1. GeMo31O47N [No. 1]: Slack's formula on r2SCAN+U's elastic constants Slack-model lattice thermal conductivity κL at 300 K 1.0 W/(m·K)
2. Ca8Gd15AuO32 [No. 12]: Slack's formula on r2SCAN's elastic constants Slack-model lattice thermal conductivity κL at 300 K 1.1 W/(m·K)